## YScZr₈N₁₀ [P4/m]
r2SCAN results
magnetization M: 0.00 μB/atom

## Cu2HgSnSe3S [Cm]
r2SCAN+rVV10 results
magnetization M: 0.00 μB/atom

## Ag₁₈Bi₅AuSe₁₈ [P1]
r2SCAN+rVV10 results
magnetization M: 0.00 μB/atom

## LiScSi₂O₆ [C2/c]
r2SCAN results
magnetization M: 0.00 μB/atom